Q³ α-cristobalite SiO2(101) surface (4.9 SiOH nm⁻²), band of the Si-O stretch of O bonded to Hf and Si (mixed with the Hf-O stretch of O bonded to Hf and Si; one mode per cell) at the reacting site before the step O-HfBr3* + NH3 → O-HfBr2(NH2)* + HBr (earlier: HfBr4 binds at O-H and loses Br as HBr), in-plane cell area of 1.6 nm² / HSE06-D3(BJ) / mean length of the stretching bonds: 1.618 Å